DFT results

Formula, Symmetry, Functional, Aggregate shear-wave velocity V_S [km/s], θ_D from the mean sound velocity [K]
IrSnSe, "P2_1/c, No. 14", PBEsol, 2.671, 325.6